| Formula | System | Theory | Remark | Shortest bond from adsorbate F to surface Zr [angstrom] | Shortest bond from adsorbate B to surface O [angstrom] | d_min(H···F) for O-H···F hydrogen bonds donated by the surface [angstrom] | Largest B-F bond length change, adsorbed minus free molecule [angstrom] |
|---|---|---|---|---|---|---|---|
| hydroxylated monoclinic ZrO2(-111) (4.5 bridging OH per nm²) with adsorbed BF3 | coverage 0.75 per nm², intact | r2SCAN+rVV10 | a bond of the surface opens | 2.37 | 1.43 | 2.13 | 0.142 |